DFT results

crystal, case, functional, remark, result
amorphous 5:1:3 indium-gallium-zinc oxide, "O atom (neighbours Ga at 1.83 Å (which has 4 O), Zn at 1.92 Å (4 O), In at 2.12 Å (5 O)), quenched structure 2, no defects, broadening of 1 eV, energy axis shifted so the ZnO peak matches experiment", r2SCAN with half a core hole, not checked against measurements; a learned potential made the glass, "oxygen K-edge photoabsorption cross section at peak 1 of 3 1.11 Mb; cross section at the 2nd of 3 maxima in the O K-edge NEXAFS 1.21 Mb; O K-edge XAS peak height (absolute cross section, 3rd of 3 peaks) 0.45 Mb"
bare Mo(110), "Mo(CO)6 adsorbed on a full inhibitor layer of butylamine (bound by BuNH2 → C4H10N* + ½ H2; 5.9 per nm²), less one molecule per cell,, 1.54 nm² cell, gas at 10 Pa", transition-state theory on rev-vdW-DF2//r2SCAN+rVV10, not checked against measurements; it binds more strongly between the inhibitors; its electronic state is in doubt; with estimated vibrations, "log10 of the equilibrium fractional coverage by the intact molecule at 250 °C, ignoring reactions -9.5"